DFT results

When Ru2NiSn3 in Cmmm, #65 is calculated with PET-OMat-S (machine-learned potential), the Voigt–Reuss–Hill shear modulus is 70.90 GPa, the polycrystalline Young's modulus (Hill) is 181.2 GPa, the Poisson's ratio from the Hill-averaged bulk and shear moduli is 0.278, the polycrystalline longitudinal sound velocity is 5.087 km s⁻¹, the shear sound speed (polycrystalline) is 2.820 km s⁻¹ and the Debye temperature (elastic) is 349.6 K.

When Mg2Al2Se5 in P-3m1 (at 2 GPa) is calculated with DFT-LDA, the calculated energy gap is 1.3 eV.

When Mn3FeAl4 in P4/mmm, #123 (-4.5% uniaxial deformation along [001]) is calculated with MGGAC, the total magnetic moment per atom is 1.4 μB per atom.

We ran DFT (PBEsol) on Lu2FeGaC in P4/mmm and found that its lowest ω_opt(Γ) (< 0 if imaginary) is 45.80 1/cm.

We ran HSE06 hybrid DFT on Ag2SiS3 in P2_1/c, #14 (+3% isotropic strain within the (001) plane) and found that its calculated direct band gap is 2.717 eV.

When Ca3Mg6Sb2NAs3 in P31m, #157 is calculated with PET-MAD-S 1.6 (machine-learned potential), the volume per atom is 24 Å^3/atom.

When Au2CuPbSe4 in I-42m is calculated with PET-OMat-S (machine-learned potential), the C44 is 14.36 GPa, the Poisson's ratio from the Hill-averaged bulk and shear moduli is 0.426, the polycrystalline longitudinal sound velocity is 2.952 km s⁻¹, the shear sound speed (polycrystalline) is 1.057 km s⁻¹ and the Debye temperature (elastic) is 119.7 K.

When Al3NAs2 in P3m1, #156 is calculated with DFT (PBEsol), the volume per atom is 18 Å^3/atom.

When Ca3P2O8 in Cmce, #64 is calculated with r2SCAN meta-GGA, the ΔH_f is -3.0 eV per atom. Measurements on Ca3P2O8 (β (low-temperature form), R3c) find a formation enthalpy of -984.9 kcal/mol (298 K).

We ran HSE06 hybrid DFT on SrMnNiGe2 in F222, #22 (ordered variant in F222) and found that its DOS near E_F (about ±0.4 eV) is 0.237 states/eV per atom, its spin polarisation near the Fermi level is 55.58 % and its highest spin moment of any atom is 4.140 μ_B.

When B3 BeTe (under uniaxial strain of +2.4% in the [110] direction, other dimensions fixed) is calculated with M08-SO, the calculated energy gap is 4.2 eV. Measurements on unstrained BeTe (zinc blende, F-43m) find a band gap of 2.8 eV (300 K, indirect, optical reflection).

When BaAs3 in C2/m, #12 (+2% uniaxial deformation along [001]) is calculated with AM05, the DOS near E_F (about ±0.2 eV) is 0.124 states/eV per atom, the total energy per atom referenced to zero strain is 1.703 meV atom⁻¹ and the applied uniaxial stress (σ > 0 for tension) is 0.934 GPa.